Calculated properties

| crystal | space group | theory | remark | average electron effective mass [mₑ] |
|---|---|---|---|---|
| Mg2Cd3S3Te2 | No. 160 | LDA | doubtful: the gap is so narrow that the bands may be inverted | 0.11 |